Calculated properties

compound, symmetry, case, functional, remark, E_form (E_F at midgap) [eV]
AgIn2SbTe2, #36, "Sr_Ag defect, in the growth that favours it most", r²SCAN+rVV10 with HSE06 band edges, -, 1.61
Al2GeSe, #122, "Se_Al defect, in the growth that favours it most", r²SCAN with HSE06 band edges, further charges may be stable, 3.00
arsenopyrite-type rhodium diantimonide, -, "Vac_Sb defect, site 4e at 0.35 0.64 0.13, in the growth that favours it most", r²SCAN with HSE06 band edges, further charges may be stable, 2.35
Zr3Sn2Se8, #12, "Vac_Sn defect, in the growth that favours it most", r²SCAN+rVV10 with HSE06 band edges, further charges may be stable, 0.26
arsenopyrite-type RuSbTe, #14, "H_i defect, in the growth that favours it most", r²SCAN with HSE06 band edges, further charges may be stable, 1.23
AgAl3As2Te2, P-4m2, "Te vacancy, in the growth that favours it most", r²SCAN+rVV10 with HSE06 band edges, further charges may be stable, 1.37
CdInPSe, #160, "Se_P defect, in the growth that favours it most", r²SCAN+rVV10 with HSE06 band edges, -, -0.28
beta-silver bismuth selenide, -, "Pb_Bi defect, in the growth that favours it most", r²SCAN with HSE06 band edges, -, -0.02
huanzalaite (magnesium tungstate), -, "Al_Mg defect, in the growth that favours it most", r²SCAN with HSE06 band edges, further charges may be stable, -0.61
Ba2Ti4O9F2, #12, "Ho_Ba defect, in the growth that favours it most", r²SCAN with HSE06 band edges, further charges may be stable, -0.79
W2MoSe6, #187, "Re_Mo defect, in the growth that favours it most", r²SCAN+rVV10 with HSE06 band edges, -, 0.72
wurtzite AlAs, P63mc, "O on As's site, in the growth that favours it most", r²SCAN with HSE06 band edges, -, 2.90
BaYAgSe3, Cmcm, "interstitial H, in the growth that favours it most", r²SCAN+rVV10 with HSE06 band edges, -, 1.87
tungsten trioxide, #14, "C_W defect, in the growth that favours it most", r²SCAN with HSE06 band edges, -, 3.53
silver bismuth sulfide, #166, "Bi_Ag defect, in the growth that favours it most", r²SCAN with HSE06 band edges, further charges may be stable, 0.37
alpha-germanium selenide, #62, "Al_Ge defect, in the growth that favours it most", r²SCAN+rVV10 with HSE06 band edges, -, 1.56